Computed values

formula & functional & remark & Eckart tunnelling factor κ at 100 °C for the highest TS & Eckart tunnelling factor κ at 200 °C for the highest TS & Eckart tunnelling factor κ at 300 °C for the highest TS & Eckart tunnelling factor κ at 400 °C for the highest TS \\
\hline
the gas-phase oxidative addition Ru(CH2CHCH2)2 + N2H4 → Ru(CH2CHCH2)2(NH2)2 & ωB97M-V//ωB97X-D3(BJ) & spin-contaminated & 2.1 & 1.6 & 1.4 & 1.2 \\
gas-phase ligand exchange SiH3N(CH3)2 + SiH(CH3)3 → SiH4 + Si(CH3)3(N(CH3)2) & ωB97M-V//ωB97X-D3(BJ) & - & 1 & 1 & 1 & 1 \\